* thermal atomic layer deposition of Ir by sequential exposure of Ir(211) to (η⁵-C₅H₅)Ir(η⁴-C₄H₆) and N2H4, doses: 10 Pa for 2 s then 100 Pa for 10 s, with 5 s purges: a mean-field microkinetic model on rev-vdW-DF2 (worse than guessing on published processes) (remark: this model missed its lab check; every site acts as a step edge in the model; the precursor already loosens a ligand as it lands; the model has no sink for the precursor's carbon, so any that stays limits growth; rests on which adsorbates are assumed to crowd each other; the precursor may go on decomposing, so the real window may end far lower; the film may be impure) minimum temperature of the ALD window, scanned from 50 to 400 °C 350 °C
* thermal Ru ALD on Ru(10-15) using a Ru(EtCp)2/O3/H2 pulse sequence, doses: 10 Pa for 2 s then 100 Pa for 10 s then 100 Pa for 10 s, with 5 s purges: a mean-field microkinetic model on optB88-vdW//rev-vdW-DF2 (worse than guessing on published processes) (remark: this model missed its lab check; every site acts as a step edge in the model; the precursor already loosens a ligand as it lands; the model has no sink for the precursor's carbon, so any that stays limits growth) minimum temperature of the ALD window, scanned from 50 to 400 °C 175 °C
* thermal ALD of Rh on Rh(111) from Rh(CH2CHCH2)3, then O2, then NH3, doses: 10 Pa for 2 s then 100 Pa for 10 s then 100 Pa for 10 s, with 5 s purges: a mean-field microkinetic model on rev-vdW-DF2 (worse than guessing on published processes) (remark: this model missed its lab check; the model has no sink for the precursor's carbon, so any that stays limits growth; the precursor may go on decomposing, so the real window may end far lower; the film may be impure) minimum temperature of the ALD window, scanned from 50 to 400 °C 150 °C